{"formula": "complex of TaH(CH₃O)₄ with AlH₂(CH₃O) formed when Ta(CH₃O)₅ and AlH₃ exchange ligands in the gas phase", "case": "spin singlet", "xc": "r²SCAN-D4//ωB97X-D3(BJ)", "remark": "not checked against measurements", "enthalpy at 298 K relative to the separated reactants [kJ/mol]": -188.0}
{"formula": "the gas-phase dissociative electron attachment e⁻ + GeHMeCl2 → GeHCl2⁻ + CH3", "xc": "r²SCAN-D4//ωB97X-D3(BJ)", "remark": "not checked against measurements", "thermochemical threshold energy at 0 K [eV]": 0.19}
{"formula": "CCCHO* fragmentation step giving HCO* + C2* on an Mo(110) slab", "xc": "harmonic transition-state theory on RPBE//rev-vdW-DF2", "log10 of the forward rate constant in s⁻¹ (200 °C)": 4.3, "log10 of the forward rate constant in s⁻¹ (300 °C)": 6.0, "log10 of the forward rate constant in s⁻¹ (400 °C)": 7.1, "log10 of the backward rate constant in s⁻¹ (300 °C, per site at unit coverages)": 1.2}
{"formula": "PdNb₂S₆", "sg": "C2/m", "case": "crystal structure from r²SCAN, cell edges b, c, a in order of increasing length", "xc": "PBEsol + Boltzmann transport with a constant mean free path", "remark": "the same calculation in r2SCAN missed its lab check; without dispersion, so weakly bound layers or chains may lie too far apart; it has a gap, or nearly one, in some functional, so may be no metal; the mean Hall coefficient's sign depends on the scattering that is assumed; so anisotropic that a polycrystal's value can lie far from the mean; numerically unsure, as it hardly conducts in one direction", "ordinary weak-field Hall coefficient at 295 K (negative if electron-like) (averaged over directions) [×10⁻¹⁰ m³/C]": -3.31}
{"formula": "reaction acac* → CH3C(O)CC(CH3)O* + H* on Al-terminated RuAl(100)", "case": "acac: acetylacetonate", "xc": "harmonic transition-state theory on r²SCAN+rVV10//rev-vdW-DF2", "remark": "the same calculation in rev-vdW-DF2 missed its lab check on barriers", "log10 of the forward rate constant in s⁻¹ (200 °C)": 6.9, "log10 of the forward rate constant in s⁻¹ (300 °C)": 8.2, "log10 of the forward rate constant in s⁻¹ (400 °C)": 9.2, "log10 of the backward rate constant in s⁻¹ (300 °C, per site at unit coverages)": 6.7}
{"formula": "substitutional F on the O site in amorphous Ga-Zn-O (Ga:Zn = 1:5)", "case": "on a threefold-coordinated O site with Ga (1.82, 1.84 Å) and Zn (1.98 Å) neighbors in the pristine host", "xc": "r2SCAN", "remark": "a learned potential made the glass; not checked against measurements; one site in one model; the ion has left its site, so it's more like an interstitial near a neutral vacancy", "transition level below conduction band (+1/-1) [eV]": -0.42}
{"formula": "a-Si₃N₄ with an areal density of 4.3 per nm² for NH₂ and 4.3 per nm² for NH", "case": "reaction N-H* + SiMe3(NMe2) → N-SiMe3* + HNMe2 (SiMe3(NMe2) = (dimethylamino)trimethylsilane), lateral cell area 1.16 nm², under 10 Pa of gas", "xc": "transition-state theory on optB88-vdW//r²SCAN+rVV10", "remark": "not checked against measurements; its edge-sharing tetrahedra may be unusually reactive; one patch of a glass that a learned potential made; the slab has a lower form", "Arrhenius activation energy of desorption of the gaseous product (250 °C) [eV]": 0.48, "log10 of the rate constant of desorption of the gaseous product in s⁻¹ (250 °C)": 11.4}
{"formula": "diamond-cubic Ge", "sg": "Fd3̄m", "case": "point defect Pd_{Ge}, neutral charge state", "xc": "PBEsol", "remark": "rough, as its electronic state depends on the k-points; the host's gap nearly or wholly closes in this functional; rough, as an atom is too loosely held to be harmonic; the force constants are rough", "stretching force constant between Pd and Ge (the 4 nearest Ge) [eV/Å²]": 7.0}